Computed values

We ran SevenNet-0 (machine-learned potential) on the Ti-Al-Sn compound Ti6AlSn in P-6m2, #187 ((1+1) SL) and found that its bulk modulus B is 111 GPa.

When L21 FeCo2Al is calculated with PBEsol+DMFT, the largest paramagnetic-state d-shell local moment at long times is 2.563 μ_B and the largest instantaneous d-electron local moment is 2.776 μ_B.

We ran HSE06 on the Fe-Co-Al-Ga compound Fe2Co4AlGa in P4/mmm, #123 ((1+1) SL) and found that its magnetic moment per atom is 1.32 μ_B/atom.

We ran r2SCAN+D3(BJ) on zinc tin antimonide (ZnSnSb2) in I-42d, #122 (remark: doubtful: it includes the strain energy of another functional's geometry) and found that its E_form is -0.08 eV per atom.

When Na2TiCrSe4 (sodium titanium chromium selenide) in P2/m, #10 is calculated with PBEsol+SOC, the magnetic moment per atom is 0.50 μ_B/atom.

We ran r²SCAN on the Fe-Co-Zn-Ga compound FeCo4ZnGa2 in P4/mmm, #123 and found that its density of states within about 0.4 eV of the Fermi energy is 0.785 states/eV per atom, its spin polarisation of the electronic states near the Fermi level is -43.83 % and its largest atomic spin magnetic moment is 2.963 μ_B.

When Ag2AlGaO4 (silver aluminum gallium oxide) in R-3m, #166 ((2+2) SL) is calculated with HSE06, the volume per atom is 11.5 A^3/atom.

When the Ag-Cu-In compound AgCu6In in P-6m2, #187 is calculated with PET-MAD-S 1.6 (machine-learned potential), the polycrystalline shear modulus in the Voigt-Reuss-Hill approximation is 30.97 GPa, the Hill-averaged Young's modulus is 85.35 GPa, the elastic tensor component C11 is 147.5 GPa, the elastic tensor component C12 is 113.6 GPa, the elastic tensor component C13 is 80.72 GPa and the elastic tensor component C33 is 206.1 GPa.

When the Zr-Ag compound Zr4Ag in I4/mmm, #139 is calculated with r²SCAN, the density of states within about 0.4 eV of the Fermi energy is 0.956 states/eV per atom.

When the Sc-Ni compound ScNi in Pm-3m, #221 is calculated with HSE06, the density of states within about 0.4 eV of the Fermi energy is 0.463 states/eV per atom.

We ran r²SCAN on rock-salt InSe in Fm-3m and found that its volume per atom is 25.2 A^3/atom.

When CoPb2 in I4/mcm is calculated with MS-PBEl, the density of states within about 0.4 eV of the Fermi energy is 0.811 states/eV per atom.

We ran r²SCAN on Ni2BC in C2/m (2 + 2 superlattice) and found that its bulk modulus B is 232 GPa.

We ran r²SCAN on ScInNb2O8 in P21 (2 + 2 superlattice) and found that its E_form is -2.87 eV per atom.

When Ti2Fe2Ni2GaAl in P-4m2, #115 is calculated with SevenNet-0 (machine-learned potential), the volume per atom is 12.6 A^3/atom.

We ran r2SCAN+rVV10 on a sheet of Po3Bi2 (two layers, turned 180°, Po over a deeper Po) and found that its CBM depth below vacuum is 4.46 eV.